DFT results

1. WSTe, sheet: DFT (PBEsol) hole eff. mass (directional harmonic avg.) 8.442 m_0
2. Pb2ZrTiO6 in Pmm2, -1% (001) biaxial strain: LDA+U (remark: doubtful) hole eff. mass (directional harmonic avg.) 0.526 m_0
3. Sc2InN3 in P-3m1: revPBE hole eff. mass (directional harmonic avg.) 0.425 m_0
4. K5SCl3 in P-62m: revPBE (remark: doubtful) hole eff. mass (directional harmonic avg.) 2.049 m_0
5. SnGe3Si2N8 in Pm, +1.6% uniaxial deformation along [100]: DFT (PBEsol) (remark: doubtful) hole eff. mass (directional harmonic avg.) 1.682 m_0
6. B1 RbBr, +2% (001) biaxial strain: DFT (PBE) hole eff. mass (directional harmonic avg.) 1.627 m_0, E_strained − E_unstrained 2.892 meV per atom, average of the two in-plane principal stresses (tension taken as positive) 0.515 GPa
7. Ba2TiSnO6 in Amm2, +0.8% uniaxial deformation along [100]: GLLB-SC (remark: doubtful) hole eff. mass (directional harmonic avg.) 1.333 m_0
8. Ba3Pb3P4S16 in C2/m: DFT (PBEsol) hole eff. mass (directional harmonic avg.) 0.880 m_0
9. La2ScInO6 in P21/c, +2.4% (001) biaxial strain: DFT (PBEsol) hole eff. mass (directional harmonic avg.) 1.258 m_0, E_strained − E_unstrained 12.69 meV per atom, average of the two in-plane principal stresses (tension taken as positive) 6.122 GPa
10. SiSn in R3m: SCAN hole eff. mass (directional harmonic avg.) 0.125 m_0
11. LiBiTi2O6 in R3, -2% biaxial strain in the (0001) plane: DFT (PBEsol) (remark: doubtful) hole eff. mass (directional harmonic avg.) 1.917 m_0
12. Pb3HgS4 in P3m1: DFT (PBEsol) hole eff. mass (directional harmonic avg.) 0.637 m_0
13. Zn3SeTe2 in P3m1: DFT-LDA hole eff. mass (directional harmonic avg.) 0.182 m_0, isotropic shear modulus μ (Hill approximation) 27.89 GPa, Young's modulus (Voigt–Reuss–Hill average) 72.49 GPa, elastic stiffness coefficient c11 103.6 GPa, elastic stiffness coefficient c12 41.20 GPa
14. SiGe in I-4m2, -0.8% (001) biaxial strain: GFN1-xTB (tight binding) (remark: doubtful: the gap is so narrow that the bands may be inverted) hole eff. mass (directional harmonic avg.) 0.174 m_0
15. Ga4AlP5 in R3m, +2.25% shear strain between [11-20] and [1-100]: vdW-DF-C09 hole eff. mass (directional harmonic avg.) 0.228 m_0, E_strained − E_unstrained 1.758 meV per atom, stress in shear 1.192 GPa
16. HfSiO4 in Cmmm, at 6 GPa: DFT (PBE) hole eff. mass (directional harmonic avg.) 1.705 m_0